Simulation summary

When the band of the O-H stretch of weakly hydrogen-bonded OH bonded to Mg and Si (one mode per cell) at the reacting site after the step Mg-O-H* + Hf(NMe2)4 → Mg-O-Hf(NMe2)3* + HNMe2 (earlier: MgCp2 binds at O-H and loses Cp as CpH, then H2O replaces the grafted group's Cp with OH, releasing CpH) on hydroxylated α-cristobalite SiO₂(101) (single silanols, 4.9 OH/nm²) (1.6 nm² per periodic cell) is calculated with rev-vdW-DF2 (remark: such values missed their lab check in r2SCAN+rVV10; the product may have lower forms), the harmonic wavenumber is 3471 cm-1.
When a defect pair of hydrogen in an interstitial position and tantalum at the hafnium position in monoclinic hafnium dioxide (P2₁/c) (charge -1, C1 symmetry, local vibrational mode: the 2nd highest of 3) is calculated with PBEsol at r²SCAN's lattice, the harmonic wavenumber is 1252 cm-1.